{"formula": "1.5% biaxially compressed SiO2/Si(001)", "case": "Si atom (bonded to 1 H at 1.46 Å, 2 O at 1.62 to 1.76 Å and 1 Si at 2.31 Å; bonded to the added H; 0.2 Å into the Si from the interface) at interstitial H (charge +1; 0.5 Å into the amorphous SiO2 from the interface) in a stack", "xc": "HSE06 ΔSCF", "remark": "atoms' shifts narrowly missed their lab check; one small model of the interface; includes a wider rearrangement of the stack; the frozen core made Si's shifts 12% too large in test molecules", "core-level Si 2p binding-energy shift (relative to the same atom without the defect) [eV]": 0.69}